First-principles data

* Hg4BeTe5 in I-4: r2SCAN+rVV10 density 7.60 g/cm³, energy above competing phases 10 meV/atom, cohesive energy 2.15 eV/atom
* Ru2FeSi in Fm-3m: r2SCAN bulk modulus 270 GPa
* Mg5Se4S in Cmc21, ion: Mn2+: r2SCAN+U, scaled to measurement energy of Mn²⁺'s emission from r2SCAN+U 2.381 eV
* C15 LaOs2 in Fd-3m: r2SCAN+rVV10 elongation of the equilibrium shape 1, flatness of the equilibrium shape 1, share of the equilibrium shape on its main form of face 55 %, mean surface energy of the equilibrium shape 1.78 J/m², formation energy of a 5 nm particle 0.253 eV per atom, sphericity of the equilibrium shape 0.95
* ZrPdGe(210) in Pnma: r2SCAN (remark: on (210), nearest to Pd) barrier to splitting gaseous H2 in r2SCAN 0.126 eV
* NbNi2B2 in C2/m: r2SCAN net magnetic moment 0.0 μB/atom
* ZrNi4Zn in F-43m, (311) surface, no spin: RPBE surface energy 1.8 J/m2
* zinc-blende indium(III) arsenide(110): RPBE (remark: relaxed again to a volume 9% larger than its try's) adsorption energy of CO by RPBE -0.05 eV, adsorption energy of COOH by RPBE 0.42 eV, adsorption energy of CO less that of COOH by RPBE -0.47 eV